First-principles data

## AgScSrTe3 in P21/m
PET-OMat-S (machine-learned potential) results
energy of formation: -1.13 eV/atom

## Mo5W3 in P4mm, neutral W_{Mo} center (site 1 of 4), 32-atom host supercell, W-rich regime
DFT (r2SCAN) results
defect formation energy: 0.00 eV

## ZnMoNb2 in P4/mmm
DFT-PBEsol results
elastic constant C13: 143.8 GPa
elastic constant C33: 242.0 GPa
elastic constant C44: 80.56 GPa
Poisson's ratio (Hill average): 0.319
longitudinal speed of sound in a polycrystal: 5.720 km/s
transverse speed of sound in a polycrystal: 2.951 km/s

## Al2GaIn3N6 in R3, Si_{Ga} center, 1-in-4 replacement
r2SCAN+rVV10 results
remark: doubtful: it includes the strain energy of another functional's geometry
substitution energy: -0.05 eV

## GaV2C in R-3m, (11-20) face, 5.8 Å slab
BLYP results
density of states within about 0.2 eV of the Fermi level: 0.710 states/eV per atom

## TiSi in Cmcm, (010) face, 4.7 Å slab
DFT (LDA) results
density of states within about 0.2 eV of the Fermi level: 0.631 states/eV per atom

## CrSi2-type NbGe2, (0001) face, 11.3 Å slab
DFT (r2SCAN) results
surface energy: 1.88 J/m2

## Bi2Al4O9 in Pbam, Cr substituting for Bi, 1 in 4
DFT-PBEsol results
net spin moment of the cell: 3 μB

## Rh4ZrHfMg2 in P4/mmm, neutral V_{Rh} center, simulation box of 32 atoms
r2SCAN+SOC results
density of states within about 0.4 eV of the Fermi level: 0.377 states/eV per atom

## TcCsCl6 in R-3m
DFT (r2SCAN) results
lattice constant a: 6.713 Å
lattice constant c: 18.41 Å

## CuYbAs2 in P4/nmm, (100) face, 5.8 Å slab
hybrid DFT (HSE06) results
remark: doubtful
work function: 4.68 eV

## CuIrBa2 in R3m, Ag_{Cu} center, 1-in-7 replacement
hybrid DFT (HSE06) results
substitution energy: 0.24 eV

## CdRb2Cl2Br2 in I4/mmm, (001) face, 8.4 Å slab
DFT (LDA) results
remark: doubtful: it includes the strain energy of another functional's geometry
surface energy: 0.11 J/m2

## LiNa2PSe4 in I-4, (100) face, 7.1 Å slab
hybrid DFT (HSE06) results
ionization energy: 6.37 eV

## In5AlRb4 in I4mm
TM results
remark: doubtful: it includes the strain energy of another functional's geometry
energy of mixing from Rb2In3 and Rb2Al3 in the I4/mmm structure: 27.03 meV/atom

## Pt6CoMn in P4/mmm, neutral V_{Pt} center (next to 4 Mn and 8 Pt), simulation box of 32 atoms
DFT (r2SCAN) results
remark: not the ground state; doubtful
net spin moment of the cell: 31.49 μB